Calculated properties

When C6H8Br2N2Ni (P2/c) (on the lattice of C6H8Cl2N2Ni) is calculated with SOGGA, the electron band mass is 1.74 mₑ.
When CsIF6 (R-3m) is calculated with r²SCAN (remark: doubtful), the electron band mass is 2.21 mₑ.